Simulation summary

compound  symmetry  theory  remark  highest Γ-point phonon frequency [cm-1]
HgZn4S3Te2  R3m  PBEsol  without LO-TO splitting  320
Cs<sub>2</sub>HOCl  P2<sub>1</sub>/m  PBEsol  without LO-TO splitting  3648